Task: estimate the r2SCAN meta-GGA result for the (112) surface of Rh2CoSn (I4/mmm) (ending in Rh2CoSn over Rh2CoSn).
Answer: moment within spheres of topmost atoms (Co) 2.19 μB and moment within spheres of topmost atoms (Rh) 0.37 μB